DFT (r2SCAN) run on AlRbSi (P4/nmm) finished: intraband plasma frequency = 2.05 eV, rms Fermi velocity ⟨v_F²⟩^(1/2) = 5.31 ×10⁵ m/s, product of resistivity and mean free path = 68.6 ×10⁻¹⁶ Ω m², minimum plasma energy ħω_p = 0.14 eV, maximum Drude plasma frequency = 2.51 eV, ρλ along the most favorable axis = 45.8 ×10⁻¹⁶ Ω m²
DFT (r2SCAN) run on Sn3Au3Sb (P2_1/m) finished: intraband plasma frequency = 3.41 eV, rms Fermi velocity ⟨v_F²⟩^(1/2) = 5.32 ×10⁵ m/s, product of resistivity and mean free path = 24.2 ×10⁻¹⁶ Ω m², minimum plasma energy ħω_p = 2.89 eV, maximum Drude plasma frequency = 3.66 eV, ρλ along the most favorable axis = 21.5 ×10⁻¹⁶ Ω m²
DFT (r2SCAN) run on CoMnSi2 (P4/mmm) finished: intraband plasma frequency = 4.03 eV, rms Fermi velocity ⟨v_F²⟩^(1/2) = 6.55 ×10⁵ m/s, product of resistivity and mean free path = 20.5 ×10⁻¹⁶ Ω m², minimum plasma energy ħω_p = 3.82 eV, maximum Drude plasma frequency = 4.42 eV, ρλ along the most favorable axis = 16.2 ×10⁻¹⁶ Ω m²
DFT (r2SCAN) run on Zr5In4Al (P4/mmm) finished: intraband plasma frequency = 4.45 eV, rms Fermi velocity ⟨v_F²⟩^(1/2) = 5.44 ×10⁵ m/s, product of resistivity and mean free path = 14.1 ×10⁻¹⁶ Ω m², minimum plasma energy ħω_p = 2.52 eV, maximum Drude plasma frequency = 5.16 eV, ρλ along the most favorable axis = 10.4 ×10⁻¹⁶ Ω m²